Computed values

According to ωB97M-V//ωB97X-D3(BJ) (ωB97X-V for some structures), the gas-phase oxidative addition Ru(C6H6) + H2O → RuH(C6H6)(OH) (remark: this method missed its lab check on activation energies) has a 298 K activation enthalpy for the singlet channel measured from the separated-reactant asymptote of 31.6 kJ/mol.
According to ωB97M-V//ωB97X-D3(BJ), the protonolysis reaction Co(CH2CHCH2)(CO)3(g) + N2H4(g) → Co(NH2NH)(CO)3(g) + CH3CHCH2(g) (remark: this method missed its lab check on activation energies) has a 298 K activation enthalpy for the singlet channel measured from the separated-reactant asymptote of 99.4 kJ/mol.
At the ωB97M-V//ωB97X-D3(BJ) level, the protonolysis reaction ZrF4(g) + HCl(g) → ZrClF3(g) + HF(g) (remark: this method missed its lab check on activation energies; the saddle lies below the separated products) shows a 298 K activation enthalpy for the singlet channel measured from the separated-reactant asymptote of 13.0 kJ/mol.
According to PW6B95-D3(BJ)//ωB97X-D3(BJ), gas-phase Si2H6 oxidative addition at (acac)Rh(COD) forming (acac)Rh(SiH3)2(COD) (acac: acetylacetonate, cod: 1,5-cyclooctadiene) (remark: the same calculation in ωB97M-V missed its lab check on activation energies) has a 298 K activation enthalpy for the singlet channel measured from the separated-reactant asymptote of 35.5 kJ/mol.
According to r²SCAN-D4//PBE0-D3(BJ), the gas-phase reaction Ti(iPr)(OMe)3 → TiH(OMe)3 + propene (remark: not checked against measurements) has a one-step enthalpy of the transition state relative to the reactants at 298 K of 137.7 kJ/mol.
At the PW6B95-D3(BJ)//ωB97X-D3(BJ) level, the protonolysis reaction TiBr4(g) + H2O2(g) → Ti(OOH)Br3(g) + HBr(g) (remark: the same calculation in ωB97M-V missed its lab check on activation energies) shows a 298 K activation enthalpy for the singlet channel measured from the separated-reactant asymptote of 18.9 kJ/mol.
According to CCSD(T)//ωB97X-D3(BJ), the bimolecular oxidative-addition reaction between RhCl(CO)(g) and SiH4(g) producing RhH(SiH3)Cl(CO)(g) (remark: the same calculation in ωB97M-V missed its lab check on activation energies; its basis overbinds saddles with such heavy atoms, so the barrier is probably too low) has a ΔH‡ (298 K, triplet path, vs. separated reactants) of 52.7 kJ/mol.
According to ωB97M-V//ωB97X-D3(BJ), the oxo-transfer reaction MoO2Br2 + CO → MoOBr2 + CO2 in the gas phase (remark: this method missed its lab check on activation energies) has a 298 K activation enthalpy for the singlet channel measured from the separated-reactant asymptote of 129.5 kJ/mol.
According to CCSD(T)//PBE0-D3(BJ), the gas-phase reaction GeMe3(NiPr2) → GeHMe3 + iPrN=CMe2 (remark: not checked against measurements) has a one-step enthalpy of the transition state relative to the reactants at 298 K of 297.6 kJ/mol.
At the CCSD(T)//PBE0-D3(BJ) level, the gas-phase reaction Al(OMe)3 + NH3 → Al(NH2)(OMe)2 + MeOH (remark: not checked against measurements; the saddle lies below the separated products; the reactants first form a complex; the barrier from the reactants' complex may be much higher) shows a single-step enthalpy of the transition state relative to separated reactants at 298 K of -28.2 kJ/mol.
According to PBE0-D3(BJ)//ωB97X-D3(BJ), the gas-phase reaction Si(CH3)2(N(CH3)2)2 + cyclo[OSiH2OSiH2OSiH2] → Si(CH3)2(N(CH3)2)(OSiH2OSiH2OSiH2N(CH3)2) (second reactant: a molecular model of a siloxane ring of three Si; surface modeled: silica) (remark: not checked against measurements) has a 298 K activation enthalpy for the singlet channel measured from the separated-reactant asymptote of 46.8 kJ/mol.
At the ωB97M(2)//PBE0-D3(BJ) level, the gas-phase reaction InH2(vinyl) → InH3 + C2H2 (remark: not checked against measurements) shows a one-step enthalpy of the transition state relative to the reactants at 298 K of 210.6 kJ/mol.